Computed values

1. tetragonal Rb2SiH5F (I4mm), (100) slab, 11.4 Å film: DFT-PBEsol electron affinity (EA) 1.7 eV
2. monoclinic HfTa2Se6 (C2/m), 2D sheet, 2 layers: HISS computed bandgap energy 0.0 eV